With r2SCAN+rVV10, we obtain for a slab model of the monoclinic HfO2 (010) surface (P21/c, free-standing, 6 cation layers) (each face losing 1 O per 26 Å² and gaining 2 F for every O lost) (remark: not checked against measurements) a (d_1,2 − d_bulk)/d_bulk for cation planes numbered from the surface (mean over both sides of the slab) of -0.1 %, a (d_2,3 − d_bulk)/d_bulk for cation planes numbered from the surface (mean over both sides of the slab) of 0.3 % and a (d_3,4 − d_bulk)/d_bulk for cation planes numbered from the surface (mean over both sides of the slab) of -0.2 %.